BEEF-vdW predicts that Sr₂Au₄ZnAgAl₄ [#12] has a near-Fermi-level density of states (DOS, window half-width ≈ 0.4 eV) of 0.357 states/eV per atom.
DFT (PBEsol) predicts that PtLi3 [Pmmm] has a calculated electronic band gap of 0.00 eV.
DFT (PBEsol) gives In₃PAsSb [#21] a lowest q = 0 optical phonon frequency ν_opt (minus sign if imaginary) of 41.44 cm⁻¹, a Tr(κ_L)/3 at 300 K of 9.330 W/m·K and a mean κ_lat of the monoisotopic crystal at T = 300 K of 9.350 W/m·K.
HSE06+D3(BJ) predicts that MgAl2Te4 [R-3m] has a calculated direct band gap of 1.387 eV.
PET-OMAD-S (machine-learned potential) predicts that La₄Se₃S [#221] (remark: without LO-TO splitting) has a top zone-centre optical mode of 199 cm⁻¹.
DFT (PBEsol) predicts that ZrTi₂CdIn₂ [#139] has a C33 of 157.0 GPa, a C44 of 84.44 GPa, a ν (Hill average) of 0.276, a longitudinal wave speed c_L in a polycrystal of 4.870 km s⁻¹, a v_t (polycrystal) of 2.709 km s⁻¹ and a Debye temperature from elastic constants of 335.6 K.
r2SCAN meta-GGA predicts that MgZn₂S₃ [#156] (constrained to the MgCd₂S₃ lattice) (remark: without LO-TO splitting) has a top zone-centre optical mode of 328 cm⁻¹.
DFT (PBEsol) predicts that Ni₅SiAs [#123] (constrained to the Ni₅GaAs lattice) has a near-Fermi-level density of states (DOS, window half-width ≈ 0.2 eV) of 0.601 states/eV per atom.
DFT (PBEsol) predicts that Rb₃NaI₄ [#65] has a harmonic average of the effective mass of holes over crystal directions of 0.975 m₀, a G_H of 5.78 GPa, an E_VRH of 14.97 GPa, a ν (Hill average) of 0.294 and a longitudinal wave speed c_L in a polycrystal of 2.327 km s⁻¹.
DFT (PBEsol) predicts that TaNb3Ni2 [Fmm2] has a near-Fermi-level density of states (DOS, window half-width ≈ 0.2 eV) of 1.131 states/eV per atom, a G_H of 70.81 GPa, an E_VRH of 191.4 GPa, a ν (Hill average) of 0.351, a longitudinal wave speed c_L in a polycrystal of 5.431 km s⁻¹ and a v_t (polycrystal) of 2.599 km s⁻¹.
r2SCAN meta-GGA gives Rb₂TaNbO₆ [#44] (remark: without LO-TO splitting) a top zone-centre optical mode of 876 cm⁻¹.
MACE-MPA-0+D3(BJ) (machine-learned potential) predicts that AlAsSnSe [#156] has a ΔE_f of -0.33 eV per atom.
PET-OMat-S (machine-learned potential) predicts that YPdP [#194] has a lowest q = 0 optical phonon frequency ν_opt (minus sign if imaginary) of 58.40 cm⁻¹.
rev-vdW-DF2 predicts that stannic selenide [#166] (remark: without LO-TO splitting) has a top zone-centre optical mode of 232 cm⁻¹.
r2SCAN meta-GGA gives Li₂YAlSeS₃ [#6] a volume per atom of 19.0 Å³ per atom.
r2SCAN meta-GGA predicts that In₂AlN₃ [#156] (-3% equibiaxial strain in (0001)) has a volume per atom of 13.2 Å³ per atom.